La3Ga5O12 (Ia-3d) by Boltzmann equation in r²SCAN -> mean phonon Γ/ω at 600 K (r2SCAN BTE) 4.24 %